Simulation summary

Within optB86b-vdW, monoclinic ordered SnSe₁.₂₅S₀.₇₅ (Pm, #6) is found to have a hole effective mass (harmonic mean over directions) of 0.586 mₑ. Zn2SO4 (P2/c) was studied in DFT (r2SCAN), where its hole effective mass (harmonic mean over directions) equals 0.692 mₑ. orthorhombic ZrSrSe₃ (Pnma, #62) (+0.5% axial strain in the [001] direction) was studied in DFT (r2SCAN), where its hole effective mass (harmonic mean over directions) equals 0.404 mₑ, its strain energy equals 0.109 meV per atom and its uniaxial stress σ (positive in tension) equals 0.295 GPa. Within MVS, rhombohedral GaN (R3m, #160) (lattice fixed to that of AlN) is found to have a hole effective mass (harmonic mean over directions) of 0.500 mₑ. In the lab, unstrained GaN (P63mc) shows a hole mass of 0.6 m_e (density-of-states). trigonal ordered Cs₀.₅K₂.₅As (P3m1, #156) was studied in DFT (r2SCAN) (remark: doubtful), where its hole effective mass (harmonic mean over directions) equals 1.967 mₑ. Within DFT (r2SCAN), monoclinic Sr₂GeTe₄ (P2₁/m, #11) is found to have a hole effective mass (harmonic mean over directions) of 0.374 mₑ. Within revTPSS, hexagonal SiP₂O₇ (P6₃/m, #176) ((0001) plane strained biaxially by -1%) is found to have a hole effective mass (harmonic mean over directions) of 1.879 mₑ, a strain energy of 1.525 meV per atom and a mean in-plane stress σ∥ (positive = tensile) of -1.474 GPa. Within LAK, rhombohedral Ga₂Sc₂YN₅ (R3m, #160) (lattice fixed to that of YSc₂In₂N₅) is found to have a hole effective mass (harmonic mean over directions) of 0.674 mₑ. Within v2-sregTM, SnHg3S4 (P-43m) is found to have a hole effective mass (harmonic mean over directions) of 0.977 mₑ. alpha-TeO₂ (ε_biax = +3% in the (001) plane, all other strains zero) was studied in LAK, where its hole effective mass (harmonic mean over directions) equals 3.086 mₑ, its median optical excitation energy equals 6.630 eV, its strain energy equals 6.485 meV per atom and its mean in-plane stress σ∥ (positive = tensile) equals 2.446 GPa. tetragonal CdBeGe₂P₄ (I4̄, #82) was studied in DFT-PBEsol, where its hole effective mass (harmonic mean over directions) equals 0.221 mₑ. Within DFT (LDA), triclinic C₄H₁₀Se (P1, #1) is found to have a hole effective mass (harmonic mean over directions) of 3.622 mₑ.